First-principles data

Within transition-state theory on optB88-vdW//r2SCAN+rVV10 (no better than guessing on published processes), the initial uptake of MoO2Cl2 after the inhibitor aniline (100 Pa; a layer with a one-molecule gap in each cell wherever it stays) on bare Mo(110) versus 4H-SiC(0001), with one H on each top Si atom (precursor at 10 Pa) (remark: r2SCAN+rVV10 missed its lab check on sticking probabilities; first steps on ideal surfaces, not a film's selectivity; the limits are for a further step that takes 1 s or no time; this approach missed its lab check on selectivity; uptake on Mo(110) may be too high) is found to have a lower limit of log10 of the uptake rate on Mo(110) over that on H-terminated SiC (400 °C) of 11.0, a lower limit of log10 of the uptake rate on Mo(110) over that on H-terminated SiC (550 °C) of 9.8, a upper limit of log10 of the uptake rate on Mo(110) over that on H-terminated SiC (400 °C) of 12.5 and a upper limit of log10 of the uptake rate on Mo(110) over that on H-terminated SiC (550 °C) of 13.3.